DFT results

With DFT-r2SCAN, we obtain for WS3 [Pm-3m] (remark: doubtful: it includes the strain energy of another functional's geometry) a ΔE$_{f}$ of -0.01 eV per atom.